Simulation summary

MgIn<sub>2</sub>(BO<sub>3</sub>)<sub>2</sub> (P-1, triclinic) by HSE → computed minimum direct energy gap 4.13 eV, bandgap calculated with spin–orbit coupling (SOC) 3.46 eV
FrSrAsO<sub>4</sub> (P2<sub>1</sub>/m, monoclinic) by r²SCAN → computed minimum direct energy gap 4.45 eV, bandgap calculated with spin–orbit coupling (SOC) 4.45 eV, computed smallest direct gap including spin–orbit coupling (SOC) 4.45 eV
C<sub>11</sub>H<sub>11</sub>N<sub>3</sub>O (P2<sub>1</sub>, monoclinic) by HSE → computed minimum direct energy gap 3.10 eV, bandgap calculated with spin–orbit coupling (SOC) 3.09 eV
ordered MgSn<sub>0.5</sub>Si<sub>0.5</sub>P<sub>2</sub> (I-4, tetragonal) by GW (G0W0 from r2SCAN) → computed minimum direct energy gap 2.57 eV, quasiparticle weight at the valence band maximum 0.76, Z factor at the conduction band edge 0.79, bandgap calculated with spin–orbit coupling (SOC) 2.56 eV, computed smallest direct gap including spin–orbit coupling (SOC) 2.56 eV
SbPO4 (Pnma) by HSE → computed minimum direct energy gap 5.47 eV, bandgap calculated with spin–orbit coupling (SOC) 5.06 eV, computed smallest direct gap including spin–orbit coupling (SOC) 5.36 eV
Nd<sub>2</sub>Ta<sub>2</sub>O<sub>7</sub>Cl<sub>2</sub> (C2/m, monoclinic) by GW (G0W0 from r2SCAN) (remark: 4f levels left out) → computed minimum direct energy gap 5.35 eV, quasiparticle weight at the valence band maximum 0.76, Z factor at the conduction band edge 0.81, bandgap calculated with spin–orbit coupling (SOC) 5.02 eV, computed smallest direct gap including spin–orbit coupling (SOC) 5.27 eV
Rb<sub>3</sub>TbHo<sub>2</sub>Se<sub>6</sub> (C2/m, monoclinic) by HSE (remark: 4f levels left out) → computed minimum direct energy gap 3.24 eV
PbSnTe<sub>2</sub> (P4/mmm, tetragonal) by HSE → computed minimum direct energy gap 0.28 eV, bandgap calculated with spin–orbit coupling (SOC) 0.00 eV
α-sodium disulfide by HSE → computed minimum direct energy gap 2.84 eV, bandgap calculated with spin–orbit coupling (SOC) 1.90 eV
Ba<sub>2</sub>SeS<sub>6</sub> (P-1, triclinic) by HSE → computed minimum direct energy gap 2.10 eV, bandgap calculated with spin–orbit coupling (SOC) 2.00 eV
Sr<sub>3</sub>Cu<sub>2</sub>Cd<sub>2</sub>P<sub>4</sub> (P-3m1, trigonal) by r²SCAN → computed minimum direct energy gap 0.92 eV
C<sub>4</sub>H<sub>11</sub>AuBIN<sub>2</sub> (P-1, triclinic) by HSE → computed minimum direct energy gap 2.61 eV, bandgap calculated with spin–orbit coupling (SOC) 2.37 eV, computed smallest direct gap including spin–orbit coupling (SOC) 2.42 eV
Li<sub>8</sub>Sb<sub>2</sub>Se (Immm, orthorhombic) by r²SCAN → computed minimum direct energy gap 1.14 eV, bandgap calculated with spin–orbit coupling (SOC) 1.04 eV
MnBr4 (P2/c) by HSE → computed minimum direct energy gap 0.69 eV
SrI<sub>3</sub> (P-1, triclinic) by HSE → computed minimum direct energy gap 1.95 eV, bandgap calculated with spin–orbit coupling (SOC) 1.85 eV, computed smallest direct gap including spin–orbit coupling (SOC) 1.87 eV
Sr2AlMoO6 (I4/mmm) by HSE → computed minimum direct energy gap 1.31 eV
SrAg<sub>2</sub>GeSe<sub>2</sub>S<sub>2</sub> (C2, monoclinic) by HSE → computed minimum direct energy gap 1.24 eV, bandgap calculated with spin–orbit coupling (SOC) 1.10 eV
Cs2NaPO4 (P21/m) by HSE → computed minimum direct energy gap 6.22 eV, bandgap calculated with spin–orbit coupling (SOC) 6.23 eV
LaAgSn<sub>2</sub>Te<sub>4</sub> (P2/m, monoclinic) by HSE → computed minimum direct energy gap 1.14 eV, bandgap calculated with spin–orbit coupling (SOC) 0.69 eV, computed smallest direct gap including spin–orbit coupling (SOC) 0.96 eV
SrNiF<sub>6</sub> (R-3, rhombohedral) by r2SCAN+U → computed minimum direct energy gap 2.81 eV
Pd<sub>2</sub>HfF<sub>8</sub> (C2/m, monoclinic) by HSE → computed minimum direct energy gap 4.00 eV
BaSr<sub>2</sub>MoN<sub>4</sub> (Pmn2<sub>1</sub>, orthorhombic) by HSE → computed minimum direct energy gap 3.21 eV, bandgap calculated with spin–orbit coupling (SOC) 3.17 eV
BiInWO6 (P-31c) by HSE → computed minimum direct energy gap 2.65 eV, bandgap calculated with spin–orbit coupling (SOC) 2.25 eV, computed smallest direct gap including spin–orbit coupling (SOC) 2.53 eV
SrCeScO<sub>4</sub> (Cmc2<sub>1</sub>, orthorhombic) by HSE → computed minimum direct energy gap 3.96 eV